DFT results

CaTiN2 (P4/nmm) | r2SCAN meta-GGA | magnitude of CQ(Ti) 3.19 MHz | highest ν_NQR(Ti) 0.683 MHz
UMoO6 (P21/c, no. 14) | r2SCAN meta-GGA | VB1–VB2 splitting 0.00 eV
PrScO3 (Pnma) | r2SCAN meta-GGA | hole eff. mass (a direction) 2.1 m_0 | hole effective mass along [010] 2.5 m_0 | c-axis hole effective mass 2.8 m_0
C12H8CdN10S2 (Aea2, no. 41) | HSE06 hybrid DFT | calculated energy band gap 3.25 eV
FrCuCrTe3 (P21/m, no. 11) | r²SCAN+rVV10 | magnitude of ms(Cr) with SOC 3.09 μ_B | total spin moment M_spin with spin–orbit coupling (SOC) 2.70 μB per formula unit
Sr4Cu3Si (Pmm2) | r2SCAN meta-GGA | atomic volume 28.3 A^3/atom
GeO2 (C2, no. 5) | r2SCAN meta-GGA | VB1–VB2 splitting 0.02 eV
C8H6BrIN2O3 (P-1, no. 2) | r²SCAN+rVV10 | elastic stiffness constant C11 33.1 GPa | elastic stiffness constant C12 19.1 GPa | elastic stiffness constant C13 6.1 GPa | elastic stiffness constant C22 25.3 GPa | elastic stiffness constant C23 5.5 GPa | elastic stiffness constant C33 31.0 GPa
Y4PTe3 (I4/mmm, no. 139) | r²SCAN+rVV10 | average QTAIM charge of Y 1.68 e | average QTAIM charge of P -2.09 e | average QTAIM charge of Te -1.54 e
Rb2VS3 (C2/m, no. 12) | r²SCAN+rVV10 | electron effective mass along a direction 19° from [101] 1.8 m_0 | electron effective mass along a direction 3° from [10−1] 4.3 m_0 | effective electron mass in the b direction 8.4 m_0
C3H5N5O3Zn (Cc, no. 9) | r²SCAN+rVV10 | heat of formation -0.59 eV/atom
DyAl (Pbcm, no. 57) | r2SCAN meta-GGA | elastic stiffness constant C44 46.5 GPa | elastic stiffness constant C55 36.2 GPa | elastic stiffness constant C66 56.4 GPa